{"compound": "orthorhombic Cu₂ZnSnSe₂S₂", "space_group": "Fmm2, orthorhombic", "method": "DFT (r2SCAN)", "net spin moment [Bohr magnetons per atom]": 0.00}
{"compound": "Dy2PS", "space_group": "R-3m", "method": "DFT (r2SCAN)", "bulk modulus B0 [GPa]": 97}
{"compound": "CsK3ZnO3", "space_group": "Cc", "method": "DFT (r2SCAN)", "density ρ [g/cc]": 3.48, "E_coh [eV/atom]": 3.00}
{"compound": "tetragonal Ti₄TaN₅", "space_group": "I4/m, tetragonal", "system": "(001) face", "method": "DFT (r2SCAN)", "workfunction [eV]": 2.78}